With r2SCAN meta-GGA, we obtain for Bi₃Te₂Se (space group P3̄m1, #164) a calculated HOMO-LUMO gap of 0.000 eV.
With DFT (PBEsol), we obtain for the (010) surface of Zn4SSe3 (space group Cm) (7.9 Å film) a calculated bandgap of 2.0 eV.
With r²SCAN+D3(BJ), we obtain for Mo substituting for In in β-InSe (space group P63/mmc) (1 in 16) a ΔE_sub of 2.8 eV.
Calculations on a neutral Ge vacancy defect (Vac_Ge) (4-fold site) in Sr₂Cu₄InGe₃ (space group P4̄m2, #115) (30-atom host supercell, chemical potentials taken from the elemental phases) with SevenNet-l3i5 (machine-learned potential) yield a defect formation energy of 1.1 eV.
With BEEF-vdW, we obtain for the (10-11) surface of Cu6Zn (space group R-3) (12.7 Å film) an average DOS within approximately ±0.2 eV of the Fermi level of 0.301 states/eV per atom.
Calculations on an Au dopant on a Pt site (Au_Pt) (site 2 of 2) in Pt₃CuAl₈ (space group C2/m, #12) (1 of 9 replaced) with TM yield an average DOS within approximately ±0.4 eV of the Fermi level of 0.366 states/eV per atom.
With vdW-DF2, we obtain for MgCo₂P₂ (space group I4/mmm, #139) an average DOS within approximately ±0.4 eV of the Fermi level of 0.568 states/eV per atom.
Calculations on an Au dopant on a vanadium site (Au_V) in VSe (space group Cmcm, #63) (1 of 16 replaced) with r2SCAN meta-GGA yield a lattice constant a of 3.859 angstrom, a unit-cell edge length b of 6.400 angstrom, a unit cell dimension c of 6.041 angstrom, a ⟨d⟩ from the doped site to its 6 NNs of 2.743 angstrom and a change in cell volume per atom of 1.067 %.